First-principles data

Task: estimate the GGA-PBEsol result for Li2AgIn (F-43m).
Answer: density of states within about 0.2 eV of the Fermi energy 0.319 states/eV per atom, mean carrier speed at the Fermi energy 10.42 10⁵ m/s, Voigt–Reuss–Hill shear modulus 21.53 GPa, Hill Young's modulus E_H 56.62 GPa, elastic stiffness c11 61.34 GPa and elastic stiffness c12 45.79 GPa